Simulation summary

r2SCAN meta-GGA predicts that Ca3AgSi3 (space group #12) has a reflectance at a wavelength of 450 nm of 46 %, a reflectance at a wavelength of 550 nm of 41 %, a reflectance at a wavelength of 633 nm of 40 % and a reflectance at a wavelength of 650 nm of 39 %.

r2SCAN meta-GGA predicts that Er2Ni2Al (space group #71) has a bulk modulus K of 102 GPa.

r2SCAN meta-GGA predicts that BaMgAuGa2 (space group #44) has a L* (CIELAB colour) of 82, a CIELAB a* of -3, a CIE b* of 3 and a C* (CIELAB color) of 5.

r2SCAN+rVV10 predicts that C3H9N3O2 (space group #19) has an average Bader charge of C of 1.30 e, an average Bader charge of H of 0.30 e, an average Bader charge of O of -1.29 e and an average Bader charge of N of -1.35 e.

r2SCAN+U predicts that Ra2YMoO6 (space group #71) has an electron effective mass of 0.92 mₑ.

HSE06 hybrid DFT predicts that Eu3TcO6 (space group #148) has a calculated band gap in one spin channel of 4.81 eV.

r2SCAN meta-GGA gives Hf2NiAu3 (space group #99) a cell volume per atom of 17.3 Å³/atom.

r2SCAN+U predicts that SrFeF6 (space group #2) has an electron effective mass of 3.00 mₑ.

r2SCAN meta-GGA predicts that ZrRu3Ga2 (space group #164) has an avg. Im ε_inter for λ from 800 to 2500 nm of 23.

r2SCAN meta-GGA predicts that LaPdGa2 (space group #65) has a density of states at the Fermi level of 0.53 per eV per atom.

HSE06 hybrid DFT predicts that ZnPdO3 (space group #148) has a calculated electronic band gap of 2.77 eV.

r2SCAN meta-GGA gives K2Re3S6 (space group C2/c) a splitting of the top two valence bands of 0.03 eV.